DFT results

We ran r2SCAN meta-GGA on B-for-Si substitution at the (110) twin interface in MnP-type NiSi (solute replacing Si at 1.0 Å from the GB plane, coverage of 1 atom per 0.68 nm²) (remark: not checked against measurements) and found that its solute segregation energy, referenced to a substitutional site in bulk NiSi (negative values favour segregation) is -0.39 eV.